First-principles data

Task: estimate the B3LYP result for ZrSiGeO6 (P2) (remark: doubtful: it includes the strain energy of another functional's geometry).
Answer: excess enthalpy over a mechanical mixture of C222 ZrSi₂O₆ and C222 ZrGe₂O₆ 3.832 meV atom⁻¹